Crystal & Symmetry & Case & Method & Remark & Result \\
\hline
BaLaAu$_{4}$ & - & (11$\bar{2}$0) surface slab, thickness t ≈ 7 Å (ordered-cell indices), Cu substitution at the outermost Au sites & hybrid DFT (HSE06) & - & workfunction 3.0 eV \\
CdCN$_{2}$ & R$\bar{3}$m & point defect Fe$_\text{Cd}$, 1 in every 13 substituted & PBEsol+DMFT & - & max. long-lived d moment (PM state) 3.799 Bohr magnetons; max. instantaneous d moment 3.830 Bohr magnetons \\
Ni2CuIn & I4/mmm & - & MS1 & doubtful: it includes the strain energy of another functional's geometry & enthalpy of formation 0.0 eV per atom \\
Bi3Sb3S4Te5 & P1 & sheet, 1 layer & HSE06+D3 & - & energy of cleavage 0.2 J/m2 \\
TiMo$_{2}$Si$_{2}$C$_{5}$ & R3m & - & HSEsol & - & electronic DOS in a window of about ±0.4 eV centered on the Fermi energy 0.303 states/eV per atom \\
ZrTeS$_{4}$ & P2/m & 2D sheet, 3-layer slab & HSE06+D3 & - & energy of cleavage 0.2 J/m2 \\
Sr$_{3}$CoC$_{3}$P$_{3}$ & P6$_{3}$/m & - & DFT (r2SCAN) & - & volume per atom 23 Å3/atom \\
BaAl$_{2}$Ti$_{2}$O$_{8}$ & P$\bar{3}$ & (10$\bar{1}$1) slab, 8.2 Å thick & hybrid DFT (HSE06) & - & γ$_{surf}$ 0.8 J/m2 \\